Simulation summary

When Se7Si5 (No. 12) is calculated with PBEsol, the bulk modulus is 35 GPa.

We ran B3LYP on AlGaIn3N5 (No. 160) (+3% biaxial strain in the (10-10) plane, other dimensions held) and found that its calculated band gap is 1.21 eV.